Calculated properties

## NpSeO$_5$, substitutional Sc on the Np site (Sc$_{\mathrm{Np}}$) in a sheet, 1 in 4
r2SCAN results
conduction band minimum below the vacuum level: 6.89 eV